Computed values

## Zn5S3Te2 (C2, monoclinic)
r2SCAN results
static k value: 10

## K2CdSnS4 (I-42m, tetragonal), at 4.5 gigapascals
r2SCAN results
mean atomic volume: 23 Å^3/atom